{"formula": "Al2B5", "sg": "P-3m1, no. 164", "xc": "DFT-r2SCAN", "calculated band gap [eV]": 0.00}
{"formula": "LiPb3MnTa4S9", "sg": "R3m", "xc": "r2SCAN+rVV10", "density [g/cm³]": 7.82, "cohesive energy [eV/atom]": 5.30, "states at Fermi level [per eV per atom]": 0.19}
{"formula": "Cu2TiO4F2", "sg": "C2/c, no. 15", "case": "non-spin-polarized", "xc": "DFT-r2SCAN", "calculated least direct gap [eV]": 0.23}
{"formula": "TiVRu4Ge2", "sg": "R-3m, no. 166", "xc": "DFT-r2SCAN", "net magnetic moment [μB/atom]": 0.00}
{"formula": "VCr3Mn", "sg": "Cmmm, no. 65", "case": "(100) surface", "xc": "DFT-r2SCAN", "surface energy [J/m2]": 2.43}
{"formula": "La2Rh3C2", "sg": "P1, no. 1", "case": "non-spin-polarized", "xc": "DFT-r2SCAN", "volume [Å³/atom]": 17.0}
{"formula": "HfSbPS6", "sg": "P-1, no. 2", "xc": "r2SCAN+rVV10", "volume [Å³/atom]": 24.0}
{"formula": "KAl23O34", "sg": "Amm2, no. 38", "xc": "DFT-HSE06", "volume [Å³/atom]": 10.1}
{"formula": "I-copper tungsten selenide", "xc": "r2SCAN+rVV10", "volume [Å³/atom]": 23.5}
{"formula": "Mg2(SO4)S", "sg": "I41/amd, no. 141", "xc": "r2SCAN+rVV10", "net magnetic moment [μB/atom]": 0.00}
{"formula": "Mn7OsIr2Ga2", "sg": "I-4m2, no. 119", "xc": "DFT-r2SCAN", "magnetisation μ0M in r2SCAN [T]": 0.25, "self-consistent anisotropy field in r2SCAN [T]": 120.6, "self-consistent bound on the energy product in r2SCAN [kJ/m³]": 12, "self-consistent magnetic hardness κ in r2SCAN": 15.59}
{"formula": "Nb4Cr2FeBe6", "sg": "R-3m", "xc": "DFT-r2SCAN", "shear modulus [GPa]": 92, "Young's modulus [GPa]": 226}